Simulation summary

Calculations on gaseous As2 (name: diarsenic) with ωB97M-V without VV10//ωB97X-D3(BJ) (remark: not checked against measurements) yield a mean static electronic polarizability volume α′ of 9.31 Å³. Calculations on gaseous HfCpBr2 (name: dibromo(cyclopentadienyl)hafnium) with ωB97M-V without VV10//ωB97X-D3(BJ) (remark: not checked against measurements) yield a mean static electronic polarizability volume α′ of 19.9 Å³.